Within r2SCAN, Hg on the Hf site in monoclinic hafnium oxide (charge -2, atom: Hf with 7 O at 1.95 to 2.32 Å, 3.9 Å from the defect) is found to have a net Bader charge on Hf in the ground state of 2.62 e and a change in Hf Bader charge relative to the perfect crystal of -0.03 e.

the elementary step RuH2(PF3)* + * → RuH(PF3)* + H* on Ru(0001) was studied in rev-vdW-DF2 (remark: the barrier may be too low, as DFT didn't follow the whole path), where its length of the breaking Ru-H bond in the transition state equals 2.53 angstrom, its abs(ν_imag) at the TS, rigid slab equals 269 cm-1, its q_Bader(ads) at the TS equals -0.36 e and its ZPE(TS) − ZPE(reactant state) equals -0.01 eV.